We ran PET-OMat-S (machine-learned potential) on PbGeSi₃ (R3m) and found that its volume per atom is 24.9 Å^3/atom.

When TiMoN (P4/nmm) is calculated with HSEsol, the volume per atom is 11.4 Å^3/atom.

When Cs₂MgI₄ (I4/mmm) is calculated with BLYP, the volume per atom is 52.2 Å^3/atom.

We ran SevenNet-l3i5 (machine-learned potential) on Rb₂TeBr₃Cl₃ (Cm) and found that its volume per atom is 36.0 Å^3/atom.

We ran DFT-PBEsol on Ca₂CdO₃ (P3̄m1) and found that its volume per atom is 13.3 Å^3/atom.

We ran r²SCANh on CdZnGe₂Sb₄ (I4̄) and found that its volume per atom is 29.7 Å^3/atom.

When Mg₃Au₃Ge (R3̄m) is calculated with LAK, the volume per atom is 20.1 Å^3/atom.

When Sc₂Co₃Ga (R3̄m) (uniaxially strained by -0.5% along [11̄00]) is calculated with r²SCAN+rVV10, the volume per atom is 13.7 Å^3/atom.